{"compound": "Ag1 Cs1 F4 Rb2", "space_group": "Imm2", "method": "LDA", "remark": "doubtful: the cell and its end members may not have kept one structure", "ΔE_mix vs. Immm Cs3AgF4 and Immm Rb3AgF4 [meV atom⁻¹]": 14.13}
{"compound": "Cs2RbAgF4", "space_group": "Immm", "method": "PBEsol", "remark": "doubtful: the cell and its end members may not have kept one structure", "ΔE_mix vs. Immm Cs3AgF4 and Immm Rb3AgF4 [meV atom⁻¹]": 15.04}